Fm-3m MnO(100) with a Cmc2_1 Rb2S3(110) overlayer was studied in r²SCAN+rVV10 with HSE06 band edges, where its valence band lineup (Rb2S3 measured from MnO) equals 0.17 eV and its conduction band lineup (Rb2S3 measured from MnO) equals -0.44 eV.

Within r²SCAN+rVV10 with HSE06 band edges, F-43m BeTe(110) with a F-43m SiGe(110) overlayer (remark: not checked against measurements) is found to have a valence band lineup (SiGe measured from BeTe) of 0.80 eV and a conduction band lineup (SiGe measured from BeTe) of -0.58 eV.